First-principles data

amorphous indium zinc oxide with an atomic In:Zn ratio of 2:1, In atom (bonded to 5 O; 3.67 Å from the defect) at an O vacancy holding one H (charge +1; as H on metal; the missing O was bonded to 2 In and 2 Zn; nearest metals Zn at 1.8 Å, Zn at 2.0 Å, In at 2.1 Å, In at 3.0 Å and In at 3.7 Å) / LAK on r2SCAN geometries (remark: such values missed their lab check, which had only other elements; a learned potential made the glass; includes a lasting rearrangement of the glass) / quadrupole coupling C_Q of ¹¹⁵In 163 MHz
amorphous In2O3 (a-In2O3), In atom (with a share of the trapped electrons; neighbours O at 2.08, 2.22 and 2.26 Å; nearest metal In at 2.93 Å; 3.18 Å from the defect) at interstitial H (charge -1; as a hydroxyl; nearest metals In at 2.4 Å, In at 2.6 Å, In at 2.6 Å, In at 2.9 Å and In at 2.9 Å) / LAK on r2SCAN geometries (remark: such values missed their lab check, which had only other elements; a learned potential made the glass; it may ionize in a larger cell; metals trap two of the electrons, and in HSE06 such forms are almost never as stable as charge +1; includes a lasting rearrangement of the glass) / quadrupole coupling C_Q of ¹¹⁵In -447 MHz / field-gradient asymmetry η 0.72
amorphous indium gallium oxide with an atomic In:Ga ratio of 2:1, In atom (bonded to 5 O; 3.70 Å from the defect) at an O vacancy (charge +2; the missing O was bonded to 2 In and 2 Ga; nearest metals Ga at 2.3 Å, Ga at 2.3 Å, In at 2.4 Å, In at 2.4 Å and In at 3.6 Å) / DFT (r2SCAN) (remark: such values missed their lab check, which had only other elements; a learned potential made the glass; the sign means little, as η is near 1) / quadrupole coupling C_Q of ¹¹⁵In -270 MHz / field-gradient asymmetry η 0.92
amorphous indium zinc oxide with an atomic In:Zn ratio of 5:1, In atom (bonded to 5 O; 2.47 Å from the defect) at interstitial H (charge -1; as H on metal; nearest metals In at 1.7 Å, In at 2.5 Å, In at 3.1 Å, In at 3.3 Å and In at 3.4 Å) / LAK on r2SCAN geometries (remark: such values missed their lab check, which had only other elements; a learned potential made the glass; usually not the lowest form at this charge; includes a lasting rearrangement of the glass) / quadrupole coupling C_Q of ¹¹⁵In -197 MHz